Simulation summary

Crystal & Case & Theory & Remark & Initial-state ΔBE(In 1s) vs. the In mean in the defect-free film [eV] & Initial-state In 1s core-level shift (CLS) from the same atom's binding energy in the pristine structure [eV] \\
\hline
amorphous-phase InGaZnO4 & In atom (bonded to 5 O; 3.23 Å from the defect) at an O vacancy (charge +2; the missing O was bonded to 1 In, 1 Ga and 1 Zn; nearest metals In at 2.2 Å, Ga at 2.4 Å, Zn at 2.7 Å, Zn at 2.8 Å and In at 3.2 Å) & r²SCAN & not checked against measurements; a learned potential made the glass; without the cell's charged background, about 0.2 eV higher per unit of positive charge; with the core hole its sign may differ & 0.23 & 0.28 \\
amorphous InGaZnO_x (In/Ga/Zn molar ratio 4/1/1) & In atom (with a share of the trapped electrons; neighbours O at 2.10, 2.16, 2.23 and 2.34 Å; nearest metal In at 2.74 Å; 4.59 Å from the defect) at interstitial H (charge -1; as a hydroxyl; nearest metals Ga at 2.5 Å, In at 2.6 Å, In at 2.7 Å, Ga at 2.8 Å and In at 3.1 Å) & r²SCAN & not checked against measurements; a learned potential made the glass; metals trap two of the electrons, and in HSE06 such forms are almost never as stable as charge +1; includes a lasting rearrangement of the glass; without the cell's charged background, about 0.2 eV higher per unit of positive charge; with the core hole its sign may differ & 0.27 & -0.02 \\